Simulation summary

Compound & Symmetry & System & Method & Remark & Result \\
\hline
La$_2$LuScO$_6$ & P-6m2, #187 & - & MACE-MPA-0 (machine-learned potential) & - & lowest optical phonon at the zone centre (negative if imaginary) 66.79 cm⁻¹ \\
SnO & Pmn21 & +2% biaxial strain in the (001) plane & DFT (LDA) & doubtful: it relaxed to a cell whose proportions differ from the given one's by over 8% & energy relative to the unstrained cell 2.564 meV/atom; mean in-plane stress, positive in tension 1.276 GPa \\